Calculations on calcite-type AlBO3 in R-3c with r²SCAN yield an electron effective mass for density of states calculations of 1.60 m_0, a smallest principal value of the conduction-band effective mass tensor of 1.02 m_0, a maximum directional electron effective mass of 1.09 m_0, an interband spacing to the next-higher band at the electron band edge of 1.49 eV, a hole density-of-states effective mass of 3.69 m_0 and a minimum eigenvalue of the hole effective-mass tensor of 1.69 m_0.

With r²SCAN+rVV10, we obtain for ThNBr in P4/nmm an electron effective mass for density of states calculations of 0.72 m_0, a smallest principal value of the conduction-band effective mass tensor of 0.57 m_0, a maximum directional electron effective mass of 1.21 m_0, an interband spacing to the next-higher band at the electron band edge of 1.04 eV, a hole density-of-states effective mass of 6.03 m_0 and a minimum eigenvalue of the hole effective-mass tensor of 0.78 m_0.

Calculations on InGaSe2 in R3m with r²SCAN+rVV10 yield an electron effective mass for density of states calculations of 0.13 m_0, a smallest principal value of the conduction-band effective mass tensor of 0.13 m_0, a maximum directional electron effective mass of 0.14 m_0, an interband spacing to the next-higher band at the electron band edge of 1.86 eV, a hole density-of-states effective mass of 0.71 m_0 and a minimum eigenvalue of the hole effective-mass tensor of 0.13 m_0.

Calculations on NaLiCdO2 in P3m1 with r²SCAN yield an electron effective mass for density of states calculations of 0.30 m_0, a smallest principal value of the conduction-band effective mass tensor of 0.27 m_0, a maximum directional electron effective mass of 0.33 m_0, a hole density-of-states effective mass of 4.89 m_0, a minimum eigenvalue of the hole effective-mass tensor of 2.46 m_0 and a m_h* along the heaviest direction of 6.23 m_0.

Calculations on Li2SnO3 in C2/c with r²SCAN yield an electron effective mass for density of states calculations of 0.40 m_0, a smallest principal value of the conduction-band effective mass tensor of 0.36 m_0, a maximum directional electron effective mass of 0.46 m_0, an interband spacing to the next-higher band at the electron band edge of 4.03 eV, a hole density-of-states effective mass of 3.00 m_0 and a minimum eigenvalue of the hole effective-mass tensor of 1.26 m_0.

Calculations on BaSrMgTeO6 in F-43m with r²SCAN yield an electron effective mass for density of states calculations of 0.386 m_0, a smallest principal value of the conduction-band effective mass tensor of 0.394 m_0, a maximum directional electron effective mass of 0.394 m_0, an interband spacing to the next-higher band at the electron band edge of 2.76 eV, a hole density-of-states effective mass of 6.183 m_0 and a minimum eigenvalue of the hole effective-mass tensor of 2.034 m_0.

Calculations on SnGeI4 in P2_1/m with r²SCAN yield an electron effective mass for density of states calculations of 1.96 m_0, a smallest principal value of the conduction-band effective mass tensor of 0.09 m_0, a maximum directional electron effective mass of 27.03 m_0, an interband spacing to the next-higher band at the electron band edge of 0.00 eV, a hole density-of-states effective mass of 1.47 m_0 and a minimum eigenvalue of the hole effective-mass tensor of 0.39 m_0.

With r²SCAN, we obtain for KAg2SbS4 in I-42m an electron effective mass for density of states calculations of 0.27 m_0, a smallest principal value of the conduction-band effective mass tensor of 0.27 m_0, a maximum directional electron effective mass of 0.32 m_0, an interband spacing to the next-higher band at the electron band edge of 2.23 eV, a hole density-of-states effective mass of 0.67 m_0 and a minimum eigenvalue of the hole effective-mass tensor of 0.59 m_0.

With r²SCAN+rVV10, we obtain for SrPb3GeSe5 in Cm an electron effective mass for density of states calculations of 0.41 m_0, a smallest principal value of the conduction-band effective mass tensor of 0.18 m_0, a maximum directional electron effective mass of 0.96 m_0, an interband spacing to the next-higher band at the electron band edge of 1.02 eV, a hole density-of-states effective mass of 0.70 m_0 and a minimum eigenvalue of the hole effective-mass tensor of 0.18 m_0.

With r²SCAN+D4, we obtain for CuHgSeCl in Pbam an electron effective mass for density of states calculations of 0.39 m_0, a smallest vertical gap to the next band up among states near the conduction band edge of 0.20 eV, a smallest principal value of the conduction-band effective mass tensor of 0.33 m_0, a maximum directional electron effective mass of 0.59 m_0, an interband spacing to the next-higher band at the electron band edge of 0.26 eV and a hole density-of-states effective mass of 3.24 m_0.

Calculations on Cd3ZnGe4O12 in R3 with r²SCAN yield an electron effective mass for density of states calculations of 0.24 m_0, a smallest principal value of the conduction-band effective mass tensor of 0.23 m_0, a maximum directional electron effective mass of 0.24 m_0, an interband spacing to the next-higher band at the electron band edge of 2.81 eV, a hole density-of-states effective mass of 12.84 m_0 and a minimum eigenvalue of the hole effective-mass tensor of 3.99 m_0.

With r²SCAN+rVV10, we obtain for CsRbSn2Br6 in Amm2 an electron effective mass for density of states calculations of 0.40 m_0, a smallest principal value of the conduction-band effective mass tensor of 0.07 m_0, a maximum directional electron effective mass of 1.08 m_0, an interband spacing to the next-higher band at the electron band edge of 0.26 eV, a hole density-of-states effective mass of 0.11 m_0 and a minimum eigenvalue of the hole effective-mass tensor of 0.09 m_0.

With r²SCAN+rVV10, we obtain for LiScPdSn in F-43m an electron effective mass for density of states calculations of 4.71 m_0, a smallest principal value of the conduction-band effective mass tensor of 0.91 m_0, a maximum directional electron effective mass of 0.91 m_0, an interband spacing to the next-higher band at the electron band edge of 1.13 eV, a hole density-of-states effective mass of 2.01 m_0 and a minimum eigenvalue of the hole effective-mass tensor of 0.37 m_0.

Calculations on Ag2CdGeSe4 in I-4 with r²SCAN+rVV10 yield an electron effective mass for density of states calculations of 0.08 m_0, a smallest principal value of the conduction-band effective mass tensor of 0.09 m_0, a maximum directional electron effective mass of 0.09 m_0, an interband spacing to the next-higher band at the electron band edge of 2.12 eV, a hole density-of-states effective mass of 1.62 m_0 and a minimum eigenvalue of the hole effective-mass tensor of 0.75 m_0.

Calculations on BaMn2N2 in I4/mmm with r²SCAN yield an electron effective mass for density of states calculations of 0.89 m_0, a smallest principal value of the conduction-band effective mass tensor of 0.35 m_0, a maximum directional electron effective mass of 2.20 m_0, an interband spacing to the next-higher band at the electron band edge of 0.94 eV, a hole density-of-states effective mass of 2.69 m_0 and a minimum eigenvalue of the hole effective-mass tensor of 1.05 m_0.

With r²SCAN, we obtain for PbSn(BO3)2 in R-3 an electron effective mass for density of states calculations of 0.54 m_0, a smallest principal value of the conduction-band effective mass tensor of 0.47 m_0, a maximum directional electron effective mass of 0.81 m_0, an interband spacing to the next-higher band at the electron band edge of 1.67 eV, a hole density-of-states effective mass of 8.97 m_0 and a minimum eigenvalue of the hole effective-mass tensor of 1.66 m_0.

With r²SCAN+rVV10, we obtain for Cd2SbI in P-4m2 an electron effective mass for density of states calculations of 0.12 m_0, a smallest principal value of the conduction-band effective mass tensor of 0.11 m_0, a maximum directional electron effective mass of 0.16 m_0, an interband spacing to the next-higher band at the electron band edge of 1.52 eV, a hole density-of-states effective mass of 4.12 m_0 and a minimum eigenvalue of the hole effective-mass tensor of 0.41 m_0.

With r²SCAN, we obtain for half-Heusler LiZnP an electron effective mass for density of states calculations of 0.776 m_0, a smallest principal value of the conduction-band effective mass tensor of 0.206 m_0, a maximum directional electron effective mass of 0.206 m_0, an interband spacing to the next-higher band at the electron band edge of 2.03 eV, a hole density-of-states effective mass of 1.657 m_0 and a minimum eigenvalue of the hole effective-mass tensor of 0.366 m_0.

Calculations on Bi2GeO5 in Cmc21 with r²SCAN yield an electron effective mass for density of states calculations of 0.62 m_0, a smallest principal value of the conduction-band effective mass tensor of 0.41 m_0, a maximum directional electron effective mass of 1.57 m_0, an interband spacing to the next-higher band at the electron band edge of 1.19 eV, a hole density-of-states effective mass of 2.77 m_0 and a minimum eigenvalue of the hole effective-mass tensor of 0.89 m_0.

With r²SCAN, we obtain for BaMn2Sb2 in I4/mmm an electron effective mass for density of states calculations of 0.66 m_0, a smallest principal value of the conduction-band effective mass tensor of 0.29 m_0, a maximum directional electron effective mass of 0.93 m_0, an interband spacing to the next-higher band at the electron band edge of 0.37 eV, a hole density-of-states effective mass of 2.18 m_0 and a minimum eigenvalue of the hole effective-mass tensor of 0.38 m_0.

With r²SCAN, we obtain for LiHSe in Ama2 an electron effective mass for density of states calculations of 0.47 m_0, a smallest principal value of the conduction-band effective mass tensor of 0.39 m_0, a maximum directional electron effective mass of 0.72 m_0, an interband spacing to the next-higher band at the electron band edge of 0.35 eV, a hole density-of-states effective mass of 1.06 m_0 and a minimum eigenvalue of the hole effective-mass tensor of 0.46 m_0.

Calculations on GaSi3P in R3m with r²SCAN yield an electron effective mass for density of states calculations of 1.59 m_0, a smallest principal value of the conduction-band effective mass tensor of 0.26 m_0, a maximum directional electron effective mass of 0.94 m_0, an interband spacing to the next-higher band at the electron band edge of 0.50 eV, a hole density-of-states effective mass of 0.89 m_0 and a minimum eigenvalue of the hole effective-mass tensor of 0.22 m_0.

With r²SCAN, we obtain for rock-salt CdS an electron effective mass for density of states calculations of 0.51 m_0, a smallest principal value of the conduction-band effective mass tensor of 0.235 m_0, a maximum directional electron effective mass of 0.235 m_0, an interband spacing to the next-higher band at the electron band edge of 5.00 eV, a hole density-of-states effective mass of 10.348 m_0 and a minimum eigenvalue of the hole effective-mass tensor of 0.517 m_0. In experiments on CdS (phase not stated), the electron mass is 0.21 m_e (weighted average over directions) and the hole mass is 0.8 m_e (weighted average).

With r²SCAN+rVV10, we obtain for K5Te3 in I4/m an electron effective mass for density of states calculations of 3.02 m_0, a smallest principal value of the conduction-band effective mass tensor of 0.08 m_0, an interband spacing to the next-higher band at the electron band edge of 3.68 eV, a hole density-of-states effective mass of 3.84 m_0, a minimum eigenvalue of the hole effective-mass tensor of 2.78 m_0 and a m_h* along the heaviest direction of 5.86 m_0.